monoclinic O₂Zr (P2₁/c, no. 14), Nb–vacancy defect pair (NbZr–VO), in its lowest form at each charge; DD-r2SCAN (remark: not checked against measurements); relaxation volume (charge +1, Fermi level at the valence band top) -6.2 Å³; relaxation volume (charge +1, Fermi level at the conduction band bottom) -5.9 Å³; slope of the formation energy with tensile biaxial strain in the (001) plane (charge +1, Fermi level at the valence band top) 108 meV/%; slope of the formation energy with tensile strain under uniaxial stress along [100] (charge +1, Fermi level at the valence band top) 60 meV/%
pristine Ti(0001), ordered monolayer of the phosphonic acid C8H19O3P (R-PO(OH)2 → RPO3H* + ½ H2, R = octyl), 3.37 molecules per nm², 1 per cell; BEEF-vdW on rev-vdW-DF2 geometries (remark: this kind of calculation missed its lab check; r2SCAN+rVV10's magnetism here may be an artefact; such changes were mostly too negative; a packing that reacted further is lower, so the layer may not last; without spin, though the layer may be magnetic); change in work function on coating -1.79 eV
wurtzite GaN alloyed with Be and Hf at 4.17% and 4.17% of the cation sites, respectively, stress-free, one quasi-random Ga44Be2Hf2N48 cell; DFT-LDA (remark: not checked against measurements); electromechanical coupling kt² 1.9 %
HCOOH* dissociation to COOH* + H* on N(CH₃)₂/Mo(110) with 4.5 N(CH₃)₂ species/nm², 1.12 nm² cell; harmonic transition-state theory on rev-vdW-DF2 (remark: this method missed its lab check on clean surfaces' barriers; the layer rearranges into a higher form than its reference, and a lower one may exist); log10 of the forward rate constant in s⁻¹ (200 °C) 11.4; log10 of the forward rate constant in s⁻¹ (300 °C) 11.6; log10 of the forward rate constant in s⁻¹ (400 °C) 11.8; log10 of the backward rate constant in s⁻¹ (300 °C, per site at unit coverages) 4.9
amorphous In-Ga-Zn oxide (In:Ga:Zn = 2:3:1), O atom (bonded to 2 In and 1 Ga; 2.98 Å from the defect) at interstitial H (charge -1; as a hydroxyl; nearest metals In at 2.6 Å, In at 2.7 Å, In at 2.7 Å, In at 2.8 Å and In at 2.9 Å); LAK on r2SCAN geometries (remark: such values missed their lab check; a learned potential made the glass; it may ionize in a larger cell; metals trap two of the electrons, and in HSE06 such forms are almost never as stable as charge +1; includes a lasting rearrangement of the glass); quadrupole coupling C_Q of ¹⁷O 3.96 MHz
cleavage of CH₃NCCH* into CH₂NCCH* and H* on the Al/Cu-terminated (101) surface of θ-phase CuAl₂; optB88-vdW//rev-vdW-DF2 (remark: the same calculation in rev-vdW-DF2 missed its lab check); activation barrier from the adsorbed reactant 1.20 eV
hydroxylated monoclinic HfO₂(-111), with 2.3 terminal OH and 2.3 bridging OH per nm², reaction O-H* + Ge2H6 → O-GeH3* + GeH4 (first ligand exchange; GeH3 = germyl), 1.31 nm² cell; rev-vdW-DF2//r2SCAN+rVV10 (remark: not checked against measurements); adsorption energy before reaction (negative if bound) -0.60 eV; reaction energy (from the separated reactants to the separated products) -0.04 eV; reaction energy (from the separated reactants to the adsorbed products, before desorption) -0.36 eV; desorption energy of the gaseous product 0.32 eV
IrO₂ (P4₂/mnm, no. 136), Ag at the O position (AgO), rich limits set by the pure elements or spontaneous vacancies, ignoring other compounds; RPBE on r2SCAN geometries (remark: not checked against measurements); solution energy (Ir-rich, Ag from bulk Ag) 5.23 eV; solution energy (O-rich, Ag from bulk Ag) 6.14 eV
amorphous GaZnO_x (Ga/Zn = 5/1), Ga atom (bonded to 5 O; 1.92 Å from the defect) at an O vacancy (charge +2; the missing O was bonded to 3 Ga; nearest metals Ga at 1.9 Å, Ga at 2.2 Å, Ga at 2.3 Å, Ga at 3.0 Å and Ga at 3.5 Å); r2SCAN meta-GGA (remark: such values missed their lab check; a learned potential made the glass; the sign means little, as η is near 1); quadrupole coupling C_Q of ⁷¹Ga 15.0 MHz; field-gradient asymmetry η 0.99
Si₃H₈_ads + Cl_ads → SiH₃SiH₂SiH₂_ads + HCl_ads on the Si-terminated tetragonal MoSi₂(112) surface pre-covered by 8.1 chlorine atoms per square nanometre, 1.24 nm² cell; harmonic transition-state theory on RPBE//rev-vdW-DF2 (remark: the surface itself rearranges; the layer has a lower arrangement that the search missed; the barrier may be too high, as the path starts above the reactants' lowest state; the layer rearranges into a higher form than its reference, and a lower one may exist; may include a further rebuilding of the surface); log10 of the forward rate constant in s⁻¹ (200 °C, per site at unit coverages) -14.7; log10 of the forward rate constant in s⁻¹ (300 °C, per site at unit coverages) -9.9; log10 of the forward rate constant in s⁻¹ (400 °C, per site at unit coverages) -6.6
MgSe₂Zn (P-4m2, no. 115), Y at the Mg position (YMg), an ordered alloy, with the pure elements as reservoirs; rev-vdW-DF2 with HSE06 band edges (remark: not checked against measurements); formation energy with Fermi level in mid gap -0.66 eV; most stable charge with Fermi level in mid gap 1 e
amorphous 1:3:6 indium-gallium-zinc oxide, Zn atom (bonded to 4 O; 2.85 Å from the defect) at interstitial H (charge +1; as a hydroxyl; nearest metals Zn at 2.4 Å, Zn at 2.4 Å, Zn at 2.6 Å, Ga at 2.8 Å and Zn at 2.8 Å); LAK on r2SCAN geometries (remark: such values missed their lab check; a learned potential made the glass; includes a lasting rearrangement of the glass; the sign means little, as η is near 1); quadrupole coupling C_Q of ⁶⁷Zn -30.4 MHz
isopropyl-cation channel of electron-impact ionization of gaseous Y(iPr)Cl₂, e⁻ + Y(iPr)Cl₂ → YCl₂ + (CH3)2CH⁺ + 2 e⁻; B2GP-PLYP-D3(BJ)//ωB97X-D3(BJ) (remark: not checked against measurements); thermochemical threshold energy at 0 K 9.88 eV
interstitial Sb in organosilicate glass (SiCOH) where methyl groups number one-third of the Si atoms, charge 0, mean over cells; HSE06 on r2SCAN geometries (remark: not checked against measurements; the glass is a bond-switching model); barrier to migrate 10 Å from its lowest site 2.23 eV
amorphous GaZnO_x (Ga/Zn = 1/1), O atom (bonded to 2 Ga and 2 Zn; 3.76 Å from the defect) at interstitial H (charge +1; as a hydroxyl; nearest metals Zn at 2.2 Å, Ga at 2.3 Å, Zn at 2.4 Å, Zn at 2.6 Å and Ga at 2.6 Å); r2SCAN meta-GGA (remark: such values missed their lab check; a learned potential made the glass); quadrupole coupling C_Q of ¹⁷O 2.47 MHz; field-gradient asymmetry η 0.33
2H-MoTe₂, Ag at the Mo position (AgMo); r2SCAN+rVV10 with HSE06 band edges (remark: less sure for a partly filled d or f shell); transition level above valence band (+1/0) 0.45 eV; transition level below conduction band (+1/0) 0.74 eV; transition level above valence band (0/-1) 0.72 eV; transition level below conduction band (0/-1) 0.47 eV
gas-phase ligand-exchange reaction B(CH₂CH₃)₂(CH₃) + Zn(C₂H₅)₂ → B(CH₂CH₃)₃ + Zn(C₂H₅)(CH₃); transition-state theory with Eckart tunneling on PBE0-D3(BJ)//ωB97X-D3(BJ) (remark: not checked against measurements); log10 of the rate constant in cm³ molecule⁻¹ s⁻¹ (100 °C, high-pressure limit) -18.9; log10 of the rate constant in cm³ molecule⁻¹ s⁻¹ (200 °C, high-pressure limit) -18.5; log10 of the rate constant in cm³ molecule⁻¹ s⁻¹ (300 °C, high-pressure limit) -18.1; log10 of the rate constant in cm³ molecule⁻¹ s⁻¹ (400 °C, high-pressure limit) -17.9
hydroxylated α-cristobalite SiO₂(101) with 4.9 single silanols per nm², reaction O-MoCl4* + H2O2 → O-MoCl3(OOH)* + HCl (co-reactant's ligand exchange; following O-H* + MoCl5 → O-MoCl4* + HCl; the grafted Mo is bonded to one O of the surface), 1.63 nm² cell; r2SCAN+rVV10 (remark: the saddle may be that of another motion); zero-point correction to the activation barrier (from the adsorbed state) -0.14 eV; zero-point correction to the transition-state energy (relative to the separated reactants) -0.04 eV
S_Si in TiSi(210) (Si/Ti-terminated, site depth 5.0 Å), axes b < c < a; r2SCAN+rVV10 on rescaled rev-vdW-DF2 geometries (remark: the same calculation in rev-vdW-DF2 missed its lab check on pure metals); substitution energy (S taken from gaseous H2S minus H2, Si returned to solid Si) 0.22 eV
hydroxylated bixbyite In2O3(111), with 3.4 bridging OH per nm², C atom (in C2H6InO3; bonded to 3 H and In) of the adsorbed product of the step O-InMe2* + O3 → O-InMe(CH2-OOOH)* (earlier: InMe3 binds at O-H and loses Me as CH4), coverage 0.56 per nm²; HSE06 ΔSCF on r2SCAN+rVV10 geometries (remark: not checked against measurements; the product may have lower forms); core-level C 1s binding-energy shift (relative to C bonded to 3 H and In in gaseous InMe3) -0.52 eV
the reaction NH3* → NH2* + H* on Rh(111) precovered with 11.9 F per nm², 1.01 nm² cell; optB88-vdW//rev-vdW-DF2 (remark: the same calculation in rev-vdW-DF2 missed its lab check on clean surfaces' barriers; any barrier to entering the layer is left out); energy of the transition state relative to the gas-phase reactant 0.36 eV
V2N (P-31m), F migration by the interstitial mechanism, at the highest saddle for diffusion in three dimensions, F next to 5 V and 3 N; r2SCAN meta-GGA (remark: rough, from a coarse k-mesh); relaxation volume 11.1 Å³
AsGa, As–Mg defect pair (AsGa–MgGa), charge -1, atom: Mg with 4 As at 2.53 to 2.55 Å, part of the defect; r2SCAN ΔSCF (remark: such values missed their lab check, which had only other elements; one k-point can split like atoms by about 0.3 eV; the frozen core may make Mg's shifts 10 to 20% too large); core-level Mg 2p binding-energy shift (relative to Mg on Ga's site at charge -1) 0.12 eV; initial-state part of the Mg 2p shift (relative to Mg on Ga's site at charge -1) 0.13 eV; final-state (screening) part of the Mg 2p shift (relative to Mg on Ga's site at charge -1) -0.01 eV
ZnF₂(110), ligand transfer F* + AlCl(CH3)2 → CH3* + AlFCl(CH3), which hands CH3 to a top Zn atom (originally bonded to 5 F; already with 1 CH3 in place of as many F), 1.65 nm² cell; r2SCAN+rVV10 (remark: other bonds change too; the ligand ends on another atom); zero-point correction to the reaction energy (from the separated reactants to the separated products) 0.03 eV